## Ta2VO6 [C2/m], neutral O vacancy (next to 1 Ta), 36-atom cell
PBEsol+DMFT results
largest long-lived d-shell local moment in the paramagnetic state: 3.030 Bohr magnetons
maximum short-time (τ = 0) d-shell moment: 3.117 Bohr magnetons

## P<sub>3</sub>Rh<sub>4</sub>Sr [#123], Se<sub>P</sub> defect (4-fold site), 1 in 12
DFT (PBEsol) results
density of states within about 0.4 eV of the Fermi energy: 0.392 states/eV per atom